{"formula": "glassy InGaZnO₄", "case": "In atom (neighbours O at 2.08, 2.09, 2.10, 2.20 and 2.32 Å; nearest metal In at 3.10 Å; 2.28 Å from the defect) at an O vacancy (charge +1; the missing O was bonded to 1 In, 2 Ga and 1 Zn; nearest metals Ga at 1.8 Å, Zn at 2.1 Å, In at 2.3 Å, Ga at 2.3 Å and Ga at 3.4 Å)", "xc": "r²SCAN", "remark": "not checked against measurements; a learned potential made the glass; it may ionize in a larger cell; this method's Ga and In couplings were 30 to 70% too small in two measured radicals; the isotropic part lacks core polarization; this form is never the stable one in HSE06", "isotropic part of the ¹¹⁵In hyperfine tensor [MHz]": 436, "A_min(¹¹⁵In) (hyperfine principal value of smallest magnitude) [MHz]": 423, "A_mid(¹¹⁵In) (hyperfine principal value of intermediate magnitude) [MHz]": 425, "largest-magnitude principal value of the ¹¹⁵In hyperfine tensor [MHz]": 460}